Simulation summary

the aqueous equilibrium [Ni(H2O)6]²⁺ + CH4N2S ⇌ [Ni(CH4N2S)(H2O)5]²⁺ + H2O, ligand, in any protonation state: thiourea by PBE0-D3(BJ)/SMD//B3LYP-D4 with no outer waters (remark: the same calculation in ωB97M-V/SMD missed its lab check; the method's mean absolute error on like measurements is 8.8 log units) => log10 of the binding constant at 25 °C 1.9
ligand exchange reaction [Ru(H₂O)₆]²⁺ + C₃H₄N₂ → [Ru(C₃H₄N₂)(H₂O)₅]²⁺ + H₂O in water, ligand, in any protonation state: pyrazole by LC-ωPBE-D3(BJ)/SMD//B3LYP-D4 with no outer waters (remark: the same calculation in ωB97M-V/SMD missed its lab check; the method's mean absolute error on like measurements is 8.8 log units) => log10 of the binding constant at 25 °C 9.7
the aqueous equilibrium [Cu(H2O)4]⁺ + C2H3N3 ⇌ [Cu(C2H3N3)(H2O)2]⁺ + 2 H2O, ligand, in any protonation state: 1,2,4-triazole by r²SCAN-D4/SMD//B3LYP-D4 with no outer waters (remark: the same calculation in ωB97M-V/SMD missed its lab check; the method's mean absolute error on like measurements is 8.8 log units) => log10 of the binding constant at 25 °C 6.8
the aqueous equilibrium [In(H2O)6]³⁺ + HPO4²⁻ ⇌ [In(HPO4)(H2O)5]⁺ + H2O, ligand, in any protonation state: phosphate by ωB97M-V/SMD//B3LYP-D4 with 12 explicit outer waters plus a DLPNO-CCSD(T) correction found without them (remark: the same calculation in ωB97M-V/SMD missed its lab check; the method's mean absolute error on like measurements is 2.3 log units) => log10 of the binding constant at 25 °C 8.2
complex formation step NH₂OH + [Bi(H₂O)₈]³⁺ ⇌ [Bi(NH₂OH)(H₂O)₇]³⁺ + H₂O in aqueous medium, ligand, in any protonation state: hydroxylamine by PBE0-D3(BJ)/SMD//B3LYP-D4 with no outer waters (remark: the same calculation in ωB97M-V/SMD missed its lab check; the method's mean absolute error on like measurements is 8.8 log units) => log10 of the binding constant at 25 °C 4.0
formation of [Fe(C₆H₅O₇)(H₂O)₃]⁻ from [Fe(H₂O)₆]²⁺ and C₆H₅O₇³⁻ with release of 3 H₂O in aqueous solution, ligand, in any protonation state: citrate by ωB97M-V/C-PCM//B3LYP-D4 with no outer waters (remark: the same calculation in ωB97M-V/SMD missed its lab check) => log10 of the binding constant at 25 °C 28.1
aqueous equilibrium [Al(H2O)6]³⁺ + C2H4O7P2⁴⁻ ⇌ [Al(C2H4O7P2)(H2O)4]⁻ + 2 H2O, ligand, in any protonation state: 1-hydroxyethane-1,1-diphosphonate by ωB97M-V/SMD//B3LYP-D4 with 12 explicit outer waters (remark: this method missed its lab check; the method's mean absolute error on like measurements is 1.8 log units) => log10 of the binding constant at 25 °C 21.2, standard Gibbs energy of reaction at 25 °C -121.2 kJ/mol
[Ga(H₂O)₆]³⁺ + C₆H₄N₃⁻ ⇌ [Ga(C₆H₅N₃)(OH)(H₂O)₄]²⁺ + H₂O in water, ligand, in any protonation state: benzotriazole by ωB97M-V/SMD//B3LYP-D4 with 12 explicit outer waters (remark: this method missed its lab check; the method's mean absolute error on like measurements is 1.8 log units) => log10 of the binding constant at 25 °C 6.0, standard Gibbs energy of reaction at 25 °C -34.1 kJ/mol
aqueous-phase ligand substitution [VOF₂(H₂O)₃] + F⁻ → [VOF₃(H₂O)]⁻ + 2 H₂O by ωB97M-V/SMD//B3LYP-D4 with no outer waters (remark: this method missed its lab check; the method's mean absolute error on like measurements is 8.1 log units) => log10 of the binding constant at 25 °C 17.5, standard Gibbs energy of reaction at 25 °C -99.8 kJ/mol
binding of the CH₃S⁻ anion to [Ni(H₂O)₆]²⁺ yielding [Ni(CH₃S)(H₂O)₅]⁺ + H₂O in water, ligand, in any protonation state: methanethiolate by ωB97M-V/SMD//B3LYP-D4 with no outer waters (remark: this method missed its lab check; the method's mean absolute error on like measurements is 8.1 log units) => log10 of the binding constant at 25 °C 13.3, standard Gibbs energy of reaction at 25 °C -76.0 kJ/mol
the aqueous equilibrium [Pd(NH2OH)(H2O)3]²⁺ + NH2OH ⇌ [Pd(NH2OH)2(H2O)2]²⁺ + H2O, ligand, in any protonation state: hydroxylamine by r²SCAN-D4/SMD//B3LYP-D4 with no outer waters (remark: the same calculation in ωB97M-V/SMD missed its lab check; the method's mean absolute error on like measurements is 8.8 log units) => log10 of the binding constant at 25 °C 10.6
binding of Cl⁻ to [PdCl₂(H₂O)₂] in water to give [PdCl₃(H₂O)]⁻ and H₂O by DLPNO-CCSD(T)/CBS//B3LYP-D4 plus ωB97M-V/SMD solvation with no outer waters (remark: the same calculation in ωB97M-V/SMD missed its lab check; the method's mean absolute error on like measurements is 9.5 log units) => log10 of the binding constant at 25 °C 10.5
complex formation step NH₃ + [Bi(H₂O)₈]³⁺ ⇌ [Bi(NH₃)(H₂O)₇]³⁺ + H₂O in aqueous medium by ωB97M-V/SMD//B3LYP-D4 with 12 explicit outer waters plus a DLPNO-CCSD(T) correction found without them (remark: the same calculation in ωB97M-V/SMD missed its lab check; the method's mean absolute error on like measurements is 2.3 log units) => log10 of the binding constant at 25 °C 6.4
anation of [Au(H₂O)₂]⁺ by Cl⁻ to yield [AuCl(H₂O)] and H₂O in aqueous medium by PBE0-D3(BJ)/SMD//B3LYP-D4 with no outer waters (remark: the same calculation in ωB97M-V/SMD missed its lab check; the method's mean absolute error on like measurements is 8.8 log units) => log10 of the binding constant at 25 °C 19.7
the aqueous equilibrium [Ru(H2O)6]³⁺ + C4H13N3 ⇌ [Ru(C4H13N3)(H2O)3]³⁺ + 3 H2O, ligand, in any protonation state: diethylenetriamine by r²SCAN-D4/SMD//B3LYP-D4 with 12 explicit outer waters (remark: the same calculation in ωB97M-V/SMD missed its lab check; the method's mean absolute error on like measurements is 1.9 log units) => log10 of the binding constant at 25 °C 28.3
ligand exchange reaction [Cu(H₂O)₆]²⁺ + C₃H₃NS → [Cu(C₃H₃NS)(H₂O)₅]²⁺ + H₂O in water, ligand, in any protonation state: thiazole by PBE0-D3(BJ)/SMD//B3LYP-D4 with 12 explicit outer waters (remark: the same calculation in ωB97M-V/SMD missed its lab check; the method's mean absolute error on like measurements is 2.2 log units) => log10 of the binding constant at 25 °C 3.4